{"formula": "SrHg3Ti4O12", "sg": "Im-3", "xc": "DD-r2SCANH with spin-orbit coupling", "smallest vertical gap relative to the band gap E_g, both from DD-r2SCANH [eV]": 0.00}
{"formula": "SnAlBeP3", "sg": "No. 44", "xc": "DFT (r2SCAN)", "formation energy [eV atom⁻¹]": -0.39}